InGaSbBi(11-20) slab [R3m, no. 160], 9.1 Å thick layer by WC => valence band maximum below the vacuum level 4.4 eV
NbSeTe [P63mc, no. 186], 2D sheet, 2L by rev-vdW-DF2 => D(E) averaged from about 0.2 eV below to about 0.2 eV above EF 1.035 states/eV per atom
In3P2Sb [P3m1, no. 156] by DFT (PBE) => lattice constant a 4.369 Å, cell length c 10.75 Å, crystallographic density Dx 4.933 g cm⁻³, average nearest-neighbor distance ⟨dNN⟩ 2.624 Å, shortest interatomic distance 2.571 Å
MoWS3Se [P3m1, no. 156] by PBE+D3(BJ) => lattice constant a 3.180 Å, cell length c 12.27 Å
SnSi2(110) slab [Imma, no. 74], 5.8 Å film with H-terminated surfaces by DFT (PBE) => slab thickness between the outermost non-H nuclei 5.241 Å, closest contact distance among atoms other than hydrogen 2.352 Å
wurtzite InAs [P63mc, no. 186], O incorporated on the As sublattice, (0001)-oriented, in-plane biaxial strain of -2%, 1 of 18 sites doped by DFT (PBEsol) => lattice constant a 4.213 Å, cell length c 7.042 Å, mean distance between the dopant and its 4 nearest neighbours 2.294 Å, ΔV_atom/V_atom -1.553 %
VAlSe4 [P2/m, no. 10], 2D sheet, 1-layer-thick film by optB86b-vdW (remark: doubtful: it includes the strain energy of another functional's geometry) => ΔEf -0.5 eV atom⁻¹
Sb2SeS2, 2D sheet by GLLB-SC => computed band gap 1.5 eV
NbTiSi4(110) slab [F222, no. 22], 8.4 Å thick layer by PET-MAD-S 1.6 (machine-learned potential) => surface energy per unit area 2.6 J/m^2
MnSn2 [I4/mcm], (101) surface, 8.2 Å film by CHGNet 0.3.0 (machine-learned potential) => surface energy per unit area 0.4 J/m^2
FeB-type TiSi [Pnma], (010) surface, 7.3 Å film by DFT (PBE) => D(E) averaged from about 0.2 eV below to about 0.2 eV above EF 0.688 states/eV per atom
3R-MoS2, 2D sheet, 5L by DFT-LDA => cleavage energy Ecl 0.4 J/m^2
face-centered cubic Co(111) slab, 14.2 Å thick layer by DFT (PBEsol) => computed band gap 0.0 eV [experiment: bulk Co (A1, Fm-3m): band gap 0 eV (metallic, no gap)]
Si9Ge3N16 [P1, no. 1], neutral Ge on the Si site (site 9 of 9), 28-atom supercell, referenced to the pure elements by PET-OMat-S+D3(BJ) (machine-learned potential) => ΔEf 2.6 eV
cubic ZrBaO3, N incorporated on the O sublattice, 16.7% N substitution by TPSS => net magnetic moment of the simulation cell (spin only) 1 μ_B, largest atomic spin magnetic moment 0.546 μ_B
Al4Co(001) slab [I4/m, no. 87], 7.5 Å thick layer by optB88-vdW (remark: doubtful) => D(E) averaged from about 0.2 eV below to about 0.2 eV above EF 0.467 states/eV per atom
B1 RbCl by PBE+D3 (remark: doubtful: it includes the strain energy of another functional's geometry) => ΔEf -2.1 eV atom⁻¹ [experiment: formation enthalpy -435 kJ/mol (NaCl type)]
Sn2Ge5Si [P3m1], neutral Ge vacancy (site 5 of 5), under -2.4% of biaxial strain in the (0001) plane, 32-atom cell, from the pure elements by DFT (PBEsol) (remark: doubtful) => ΔEf 0.9 eV
Al6NbTa [Cmmm, no. 65], neutral Al vacancy (site 1 of 3), 32-atom supercell, referenced to the pure elements by r2SCAN meta-GGA => ΔEf 2.4 eV
willemite-II Si3N4, C incorporated on the N sublattice, 12.5% C substitution by DFT (PBE) (remark: doubtful: the moment doesn't fit the electron count, so bands are partly filled on this k-mesh) => net magnetic moment of the simulation cell (spin only) 0.667 μ_B, largest atomic spin magnetic moment 0.262 μ_B
Si2GeC [P-4m2, no. 115] by DFT (PBE) => D(E) averaged from about 0.4 eV below to about 0.4 eV above EF 0.184 states/eV per atom
Pt4GeSi3 [Pm, no. 6], Sb incorporated on the Si sublattice (site 3 of 3), 1 out of 12 by DFT (PBE) => lattice constant a 5.856 Å, b-axis lattice constant 3.654 Å, cell length c 6.038 Å, mean distance between the dopant and its 8 nearest neighbours 2.841 Å, ΔV_atom/V_atom 2.424 %
Ti3Zr2N5 [C2/m, no. 12] by DFT (PBE) => D(E) averaged from about 0.2 eV below to about 0.2 eV above EF 0.420 states/eV per atom
Pb3SiGe2C6 [P31m, no. 157], neutral Pb vacancy, 36-atom supercell, referenced to the pure elements by MACE-MPA-0 (machine-learned potential) => ΔEf 2.5 eV